DFT results

VS₂, 2D slab
functional: MS2
largest local spin magnetic moment μ_spin: 0.879 Bohr magnetons

FeSe in P6₃/mmc, No. 194, +1.5% axial strain in the [1-100] direction
functional: DFT-PBEsol
magnetic moment: 0.91 μB/atom

RuNiGe2 in P21, +0.5% biaxial strain in the (010) plane
functional: DFT-PBE
electronic DOS g(E_F): 0.154 states/eV per atom
E(ε) − E(0): 0.476 meV atom⁻¹
avg. in-plane stress (+ = tension): 1.072 GPa

VW₂ in Fmmm, No. 69, -1.6% isotropic strain within the (001) plane
functional: LDA+SOC
density of states N(E) averaged over approximately E_F ± 0.2 eV: 0.511 states/eV per atom
mean Fermi velocity ⟨v_F⟩: 6.613 10⁵ m/s

Ta₃VO₁₀ in Pm, No. 6, at 6 GPa
functional: WC
computed electronic band gap: 1.24 eV

Si in C2/m, No. 12
functional: PBE0@PBE
computed electronic band gap: 1.37 eV
expt.: Si (phase not stated): band gap 1.1 eV (indirect, bulk)

Ru₂PtAg in P3m1, No. 156, -3% isotropic strain within the (0001) plane
functional: DFT (r2SCAN)
mean atomic volume: 14.3 Å³ per atom

LaPt5 in P6/mmm
functional: DFT (LDA)
remark: doubtful
density of states N(E) averaged over approximately E_F ± 0.2 eV: 0.732 states/eV per atom